PET-OMAD-S (machine-learned potential) gives monoclinic Mg₄TeS₃ in No. 8 a bulk modulus of 49 GPa.
mBEEF gives an As dopant on a S site (next to 3 Re) in rhombohedral TaRe₃S₄Te₄ in No. 160 (on 1 of 16 sublattice sites) a substitution energy of 0.85 eV.